{"compound": "MgMn2F6", "space_group": "R-3", "method": "MACE-MPA-0 (machine-learned potential)", "remark": "without LO-TO splitting", "maximum zone-center phonon frequency (no LO-TO splitting) [cm⁻¹]": 470}
{"compound": "MnNi2Zn", "space_group": "I4/mmm", "method": "PBEsol", "remark": "without LO-TO splitting", "maximum zone-center phonon frequency (no LO-TO splitting) [cm⁻¹]": 275}
{"compound": "Sc5CO5", "space_group": "C2/m", "method": "PBEsol", "remark": "without LO-TO splitting", "maximum zone-center phonon frequency (no LO-TO splitting) [cm⁻¹]": 641}
{"compound": "Y2ScIn2", "space_group": "P4/mbm", "method": "MACE-MPA-0 (machine-learned potential)", "remark": "without LO-TO splitting", "maximum zone-center phonon frequency (no LO-TO splitting) [cm⁻¹]": 167}
{"compound": "PdAuCu3", "space_group": "C2/c", "method": "SevenNet-l3i5 (machine-learned potential)", "remark": "without LO-TO splitting", "maximum zone-center phonon frequency (no LO-TO splitting) [cm⁻¹]": 216}
{"compound": "KAuBr3", "space_group": "C2/m", "method": "PET-OMat-S+D3(BJ) (machine-learned potential)", "remark": "without LO-TO splitting", "maximum zone-center phonon frequency (no LO-TO splitting) [cm⁻¹]": 235}
{"compound": "Sc5In2Al", "space_group": "I4/mmm", "method": "MACE-MPA-0 (machine-learned potential)", "remark": "doubtful: it relaxed to a cell whose proportions differ from the given one's by over 8%; without LO-TO splitting", "maximum zone-center phonon frequency (no LO-TO splitting) [cm⁻¹]": 216}
{"compound": "RhZnSb", "space_group": "F-43m", "method": "PET-OMat-S (machine-learned potential)", "remark": "without LO-TO splitting", "maximum zone-center phonon frequency (no LO-TO splitting) [cm⁻¹]": 176}